Computed values

α-quartz GeO₂ [P3₁21], Pt incorporated on the Ge sublattice; r²SCAN (remark: this charge state isn't settled); Bader charge of the Pt atom (defect charge +2) 1.43 e; Bader charge of the Pt atom (defect charge +1) 1.70 e
ordered Mg₀.₅Zn₀.₅Se [P4̄m2], Pt incorporated on the Zn sublattice, ordered phase of the alloy; r2SCAN+rVV10; Bader charge of the Pt atom (defect charge +2) 0.17 e; Bader charge of the Pt atom (defect charge 0) 0.09 e; Bader charge of the Pt atom (defect charge -1) -0.21 e; Bader charge of the Pt atom (defect charge -2) -0.70 e